Calculated properties

1. Ga$_{2}$Rh$_{4}$Sc$_{3}$ [P$\bar{3}$m1]: r2SCAN DOS at E$_{F}$ 0.45 per eV per atom
2. ZnRu$_{2}$Sc$_{4}$ [R$\bar{3}$m]: r2SCAN DOS at E$_{F}$ 0.74 per eV per atom
3. Au$_{11}$BaSi [C2/m]: r2SCAN DOS at E$_{F}$ 0.25 per eV per atom
4. AlCaB$_{14}$ [Imma]: r2SCAN DOS at E$_{F}$ 0.073 per eV per atom
5. ZnPd$_{5}$La$_{2}$ [I4mm]: r2SCAN DOS at E$_{F}$ 0.59 per eV per atom
6. Ga$_{2}$CuTi$_{2}$ [P4/mbm]: r2SCAN DOS at E$_{F}$ 0.43 per eV per atom
7. Rh2Sb [Pnma]: r2SCAN DOS at E$_{F}$ 0.62 per eV per atom
8. SnMn$_{2}$ [Pnma]: r2SCAN DOS at E$_{F}$ 0.68 per eV per atom
9. Re$_{3}$As$_{7}$ [Im$\bar{3}$m]: r2SCAN DOS at E$_{F}$ 0.58 per eV per atom
10. Ga$_{2}$Nb$_{2}$Y [I4/mmm]: r2SCAN DOS at E$_{F}$ 1.02 per eV per atom
11. Ga$_{2}$Mn$_{3}$Tm$_{3}$Si [P$\bar{6}$2m]: r2SCAN DOS at E$_{F}$ 0.44 per eV per atom
12. ZnRuLa$_{2}$ [Amm2]: r2SCAN DOS at E$_{F}$ 0.77 per eV per atom
13. NbRu$_{2}$Si [P4/mmm]: r2SCAN DOS at E$_{F}$ 0.64 per eV per atom
14. Ag$_{5}$Pt [Cm]: r2SCAN DOS at E$_{F}$ 0.31 per eV per atom
15. Sn$_{2}$Cu$_{2}$Ba [I4/mmm]: r2SCAN DOS at E$_{F}$ 0.38 per eV per atom
16. La5CoIn [P4/mmm]: r2SCAN DOS at E$_{F}$ 1.18 per eV per atom
17. Y$_{8}$Ge$_{3}$AsTe$_{3}$ [R$\bar{3}$m]: r2SCAN+rVV10 DOS at E$_{F}$ 0.28 per eV per atom
18. AuPd$_{4}$Ba$_{2}$Sb$_{3}$ [P$\bar{4}$m2]: r2SCAN DOS at E$_{F}$ 0.46 per eV per atom
19. Ga$_{3}$RhRu$_{2}$Pa$_{3}$ [P$\bar{6}$2m]: r2SCAN DOS at E$_{F}$ 0.69 per eV per atom
20. YSc2Ni9 [R-3m]: r2SCAN DOS at E$_{F}$ 0.82 per eV per atom
21. RhTi$_{4}$Hf [C2/m]: r2SCAN DOS at E$_{F}$ 0.80 per eV per atom
22. Zn$_{3}$NiSr$_{4}$ [Pmm2]: r2SCAN DOS at E$_{F}$ 0.66 per eV per atom
23. Sn$_{12}$InMg$_{6}$ [R$\bar{3}$]: r2SCAN DOS at E$_{F}$ 0.46 per eV per atom
24. Ti$_{2}$ZrN$_{4}$ [Cmcm]: r2SCAN DOS at E$_{F}$ 0.061 per eV per atom
25. Mo2RuAl [Immm]: r2SCAN DOS at E$_{F}$ 0.44 per eV per atom
26. CePdIn [P-62m]: r2SCAN DOS at E$_{F}$ 1.13 per eV per atom
27. Zn$_{4}$Cu$_{3}$Ca$_{2}$ [Fmmm]: r2SCAN DOS at E$_{F}$ 0.40 per eV per atom
28. Zn$_{5}$IrRh$_{4}$ [P4/mmm]: r2SCAN DOS at E$_{F}$ 0.53 per eV per atom
29. CuRu$_{4}$Sc$_{5}$ [P4/mmm]: r2SCAN DOS at E$_{F}$ 0.52 per eV per atom
30. Zn$_{11}$CoMg [C2/m]: r2SCAN DOS at E$_{F}$ 0.36 per eV per atom
31. Ac3Ga6O14 [P321]: r2SCAN DOS at E$_{F}$ 0.44 per eV per atom
32. SnYLa [I4/mmm]: r2SCAN DOS at E$_{F}$ 0.54 per eV per atom